Simulation summary

r2SCAN+rVV10 run on AlS3Te (P2_1/c) (remark: without LO-TO splitting) finished: highest Γ-point phonon frequency = 505 cm^-1
r2SCAN+U run on CoF6Rb2 (Fm-3m) (remark: without LO-TO splitting) finished: highest Γ-point phonon frequency = 634 cm^-1
r²SCAN run on AgCa2Pd2 (Immm) (remark: without LO-TO splitting) finished: highest Γ-point phonon frequency = 216 cm^-1
r2SCAN+U+rVV10 run on CdI2-type cobalt(IV) oxide (remark: without LO-TO splitting) finished: highest Γ-point phonon frequency = 614 cm^-1